Compound  Symmetry  Case  Method  Remark  Result
bare monoclinic ZrO2(-111)  -  Cl atom (bonded to 2 Zr of the surface) of reacted SiCl4 (split into Cl3Si (on O and Zr) and Cl (on Zr)), coverage 0.75 per nm²  HSE06 ΔSCF on r2SCAN+rVV10 geometries  not checked against measurements; other products may be lower  ΔBE(Cl 2p3/2) vs. Cl bonded to Si in SiCl₄(g) -3.44 eV
InGaZnO₄ (IGZO)  P2/m  Oᵢ–Oᵢ complex, cation-ordered structure, lowest-energy configuration for each charge state  r2SCAN meta-GGA  not checked against measurements  lowest principal value of the elastic dipole tensor for q = -2, EF = E_VBM (positive = expansive) 9.4 eV; intermediate principal value of the elastic dipole tensor (positive = expansive) for charge state -2, Fermi level at the VBM 21.2 eV; largest eigenvalue of the defect force-dipole tensor at charge -2, with the Fermi level at the valence band edge (positive when the defect expands the lattice) 22.2 eV
W(110) slab with adsorbed atomic Cl  -  -  r2SCAN+rVV10//rev-vdW-DF2  the same calculation in rev-vdW-DF2 missed its lab check  energy of adsorption (negative = exothermic) -4.44 eV; E_form using HCl gas and H₂ gas as references -2.18 eV
otherwise H-covered Si(110)  -  band of the scissor of SiH2 bonded to Cl and Si (one mode per cell) at the reacting site before the step SiH2Cl* → SiH* + HCl(g) (at two bonded surface atoms (Si-SiH2Cl and Si-H)), 1.3 nm² cell  rev-vdW-DF2  -  harmonic vibrational frequency 892 cm-1
gas-phase dissociative electron attachment e⁻ + TeH(iPr) → Te(iPr) + H⁻  -  -  PBE0-D3(BJ)//ωB97X-D3(BJ)  not checked against measurements; a structure keeps a stray imaginary mode  minimum energy thermochemically required for the reaction at 0 K 2.06 eV
the reaction CCH2CH2CCCH2CHC* + O* → CCH2CH2CCCHCHC* + OH* on Ru(0001)  -  -  r2SCAN+rVV10//rev-vdW-DF2  not checked against measurements  ΔrE for separately adsorbed species 0.59 eV
CF₄/anatase-TiO₂(101), clean surface  -  associative (non-dissociative) adsorption at 0.86 nm⁻²  r2SCAN+rVV10  -  surface deformation energy 0.01 eV; adsorbate deformation energy 0.02 eV; interaction energy of the deformed adsorbate and surface -0.36 eV; nonlocal dispersion contribution to the adsorption energy -0.18 eV; ΔZPE of adsorption 0.02 eV; highest normal-mode wavenumber of the adsorbate in the harmonic approximation 1268 cm-1
NbC  Fm-3m  Ru migration by the vacancy mechanism, on C's site, paired with a vacancy of C  optB86b-vdW on r2SCAN geometries  not checked against measurements  solute–vacancy binding energy (positive = attractive) 0.03 eV